Simulation summary

* amorphous mixed oxide of indium, gallium and zinc in the atomic proportions 3:2:1, In atom (bonded to 5 O; 2.57 Å from the defect) at interstitial H (charge +1; as a hydroxyl; nearest metals In at 2.3 Å, In at 2.5 Å, In at 2.6 Å, Zn at 2.7 Å and In at 2.8 Å): r²SCAN (remark: not checked against measurements; a learned potential made the glass; without the cell's charged background, about 0.2 eV higher per unit of positive charge; with the core hole its sign may differ) initial-state In 1s binding-energy shift (relative to its element's mean in the defect-free film) 0.39 eV, initial-state In 1s binding-energy shift (relative to the same atom without the defect) 0.12 eV
* O vacancy with added 2 F near the interface of HfO2/SiO2 on Si(001), 0.1 Å from the upper (001) face of Si, interface 1, into amorphous SiO2: HSE (remark: one site in one model) net spin moment (charge state 0) 0.00 μB
* amorphous In-Zn mixed oxide with a molar In-to-Zn ratio of 5:1, O atom (neighbours Zn at 1.98 Å (which has 4 O), In at 2.11 Å (5 O), In at 2.22 Å (6 O), In at 2.26 Å (4 O); 2.67 Å from the defect) at an O vacancy holding one H (charge +1; as H on metal; the missing O was bonded to 4 In; nearest metals In at 2.0 Å, In at 2.4 Å, In at 2.4 Å, In at 2.9 Å and In at 3.4 Å): HSE06 on r2SCAN geometries (remark: such values missed their lab check; a learned potential made the glass) quadrupole coupling C_Q of ¹⁷O -2.63 MHz, field-gradient asymmetry η 0.38
* monoclinic HfO2(010) between Pt(111) electrodes, added C atom (bonded to 3 Pt at 1.98 to 2.06 Å and 2 Hf at 2.38 to 2.66 Å; 1.3 Å outside the electrode's outer plane) at C on O's site (1.3 Å outside the electrode's outer plane) in a stack: PBEsol ΔSCF on r2SCAN geometries (remark: atoms' shifts narrowly missed their lab check; one small model of the interface; atoms move off their sites; the oxide's binding energies are probably too high) core-level C 1s binding energy (from the Fermi level, calibrated to one measured line) 284.00 eV
* bare Si(100) p(2x2) slab with tilted dimers, one impact of a neutral 50 eV Ne atom, incident at 90° to the surface plane, undeflected path 1.79 and 0.84 Å from Si atoms at the top and 1.4 Å below it, respectively, target temperature 0 K, depth increasing inward from the highest host atom: r2SCAN molecular dynamics (remark: one trajectory, not a mean) depth of the projectile (at 0.6 fs) -2.77 Å, depth of the projectile (at 3.6 fs) -2.12 Å, depth of the projectile (at 6.6 fs) -1.47 Å, depth of the projectile (at 9.6 fs) -0.82 Å, depth of the projectile (at 12.6 fs) -0.17 Å, depth of the projectile (at 15.8 fs) 0.47 Å
* a 5-atom Nb cluster on hydroxylated monoclinic HfO2(-111), with 2.3 terminal OH and 2.3 bridging OH per nm², lowest form found, unreacted with the surface: rev-vdW-DF2 (remark: the same calculation in r2SCAN+rVV10 missed its lab check; rests on an intact structure that is metastable against reacting with the surface; the program warned about an electronic state) binding energy per atom against free atoms (positive if bound) 5.22 eV
* trigonal lithium niobate, Re at the Nb position: HSE (remark: spin-orbit coupling matters here, and is left out; less sure for a partly filled d or f shell; a charge may not be stable; the host's gap is unsure) transition level above valence band (+1/0) 3.27 eV, transition level below conduction band (+1/0) 1.86 eV, transition level above valence band (0/-1) 3.45 eV, transition level below conduction band (0/-1) 1.68 eV
* adsorbate-free Pd(111), O atom (bonded to H and C; donating an H bond to O) of intact adsorbed acetylacetone (enol), coverage 0.95 × 10¹⁴ cm⁻²: r2SCAN ΔSCF on r2SCAN+rVV10 geometries (remark: its lab check passed, but had no case like this) core-level O 1s binding energy (from the Fermi level, calibrated to one measured line) 532.17 eV
* amorphous mixed oxide of indium, gallium and zinc in the atomic proportions 10:1:1, O atom (bonded to 2 In and 2 Zn at 2.01 to 2.19 Å), quenched sample no. 5, free of defects: HSE06 on r2SCAN geometries (remark: such values missed their lab check; a learned potential made the glass) quadrupole coupling C_Q of ¹⁷O -3.44 MHz
* the gas-phase ligand exchange Pt(CH3)2F4 + Al(CH3)3 → Pt(CH3)3F3 + Al(CH3)2F: transition-state theory with Eckart tunneling on ωB97M-V//ωB97X-D3(BJ) (remark: not checked against measurements; the pair may be trapped as a complex) log10 of the reaction probability per collision (100 °C, high-pressure limit) -12.7, log10 of the reaction probability per collision (200 °C, high-pressure limit) -11.4, log10 of the reaction probability per collision (300 °C, high-pressure limit) -10.6, log10 of the reaction probability per collision (400 °C, high-pressure limit) -9.9
* an extra Ge atom in amorphous Ta2O5, charge +1, Fermi level at mid-gap, mean over cells' lowest sites: DD-PBE0 on r2SCAN geometries (remark: not checked against measurements; a learned potential made the glass; charge or spin leaves the guest in some cells) solution energy (against a free Ge atom) -2.98 eV
* polar o-ZrO2 with 6.25% of the cations replaced by Sn, Zr30Sn2O64 SQS (one configuration), (111) film strained biaxially by 0%, collective polarization reversal, anions crossing the cation planes, Pbcm-mediated: r²SCAN (remark: the same calculation in r2SCAN+rVV10 missed its lab check; real films switch at far lower fields) intrinsic coercive field from the path's steepest slope (forward) 14.1 MV/cm, intrinsic coercive field from the path's steepest slope (backward) 14.5 MV/cm
* reaction of HfF4 with HBr to form HfBrF3 and HF in the gas phase: ωB97X-D3(BJ) activation entropy at 298 K and 1 bar (from separated reactants, singlet path) -130.7 J/(mol K), zero-point contribution to the activation enthalpy (from separated reactants, singlet path) 0.4 kJ/mol
* alpha-Ti [P63/mmc], Ta on Ti's site next to a vacancy of Ti, in the lowest form on its migration path: RPBE (remark: a rival form or path lies close; the same calculation in PBEsol missed its lab check) lowest principal value of the elastic dipole (positive if it expands the crystal) -4.5 eV, middle principal value of the elastic dipole (positive if it expands the crystal) -4.0 eV, highest principal value of the elastic dipole (positive if it expands the crystal) -3.0 eV
* intergranular diffusion of Mg along the Σ5 (210)[001] symmetrical tilt boundary in fcc Cu: GGA-PBEsol (remark: the same calculation in r2SCAN missed its lab check) activation energy including any defect formation (along [001]) 1.39 eV, activation energy including any defect formation (along [1-20]) 1.39 eV
* rutile titanium dioxide, Os at the Ti position, charge +3, spin 1/2, about D2h symmetry, nucleus: Ti with 6 O at 1.85 to 2.07 Å, 3.07 Å from the atom with the most spin, mean of 2 alike: DD-PBE0 on HSE06 geometries net spin on the atom (in its Voronoi cell) 0.013 electrons
* amorphous mixed oxide of indium, gallium and zinc in the atomic proportions 4:1:1, O atom (bonded to 3 In; to 4 In without the defect; 2.84 Å from the defect) at an O vacancy (charge +2; the missing O was bonded to 2 In and 1 Ga; nearest metals Ga at 2.2 Å, In at 2.3 Å, In at 2.4 Å, Zn at 3.0 Å and In at 3.0 Å): HSE06 on r2SCAN geometries (remark: such values missed their lab check; a learned potential made the glass; includes a lasting rearrangement of the glass) quadrupole coupling C_Q of ¹⁷O 5.99 MHz
* clean (100) surface of nickel, etch step CH3F(g) → CH3 (on 2 Ni) + F (on 2 Ni) (CH3F breaking its C-F bond), cell area 0.96 nm²: transition-state theory on RPBE//r2SCAN+rVV10 (remark: not checked against measurements; a lower path may exist) log10 of the rate of crossing the barrier in s⁻¹ (from the gas at 1 Torr, per free site, 25 °C) -18.9, log10 of the rate of crossing the barrier in s⁻¹ (from the gas at 1 Torr, per free site, 250 °C) -9.2, log10 of the rate of crossing the barrier in s⁻¹ (from the gas at 1 Torr, per free site, 600 °C) -3.8
* Cs adatom on free-standing single-layer 1H-MoS2 with a 21.8° tilt boundary of 5- and 7-fold rings containing S-S bonds: rev-vdW-DF2 on r2SCAN+rVV10 geometries (remark: not checked against measurements) barrier to pass through the sheet from where it lands 9.44 eV
* zircon-type ZrSiO4, pair made of Al at the Si position and a H interstitial, charge +1, spin 1/2, about C1 symmetry, nucleus: H with 1 O at 0.98 Å and 1 Zr at 2.53 Å, part of the defect, 2.53 Å from the atom with the most spin: r2SCAN on HSE06 geometries isotropic ¹H hyperfine coupling a 0.69 MHz, axial ¹H hyperfine coupling b (A∥ = a + 2b) 2.97 MHz, net spin on the atom (in its Voronoi cell) 0.000 electrons
* layered hexagonal phase of AlN containing magnesium at 8.33% and tin at 8.33% of the cation sites, constrained to stay flat, fully relaxed, single Al40Mg4Sn4N48 SQS: HSE06 on r2SCAN+rVV10 geometries (remark: not checked against measurements) highest filled level relative to the wurtzite phase's (aligned at the anions) 0.89 eV, lowest empty level relative to the wurtzite phase's (aligned at the anions) 0.55 eV
* ordered Mg0.75Cd0.25Te [P-43m, no. 215], C at the Cd position, alloy with an ordered atomic arrangement: r2SCAN+rVV10 with HSE06 band edges zero phonon line (electron capture at charge +1) 1.83 eV, relaxation energy (electron capture at charge +1) 0.35 eV, mean phonon energy (electron capture at charge +1) 23 meV, lower bound on the Huang Rhys factor (electron capture at charge +1) 15.1, classical barrier to nonradiative capture (electron capture at charge +1) 1.57 eV, emission width at 300 K (electron capture at charge +1) 0.33 eV
* Ag at an Zr site in a-ZrB2, avg. over sites: RPBE on r2SCAN geometries (remark: not checked against measurements; a learned potential made the glass) substitution energy (against bulk Ag and bulk Zr) 3.00 eV
* (100) surface of LiF, ligand transfer F* + SiI(CH3)3 → I* + SiF(CH3)3, which hands I to a top Li atom (originally bonded to 5 F), cell area 1.18 nm²: rev-vdW-DF2//r2SCAN+rVV10 (remark: r2SCAN+rVV10 missed its lab check on barriers) activation barrier (from the adsorbed state) 1.33 eV, transition-state energy (relative to the separated reactants) 1.06 eV, reverse barrier (from the adsorbed products) 0.83 eV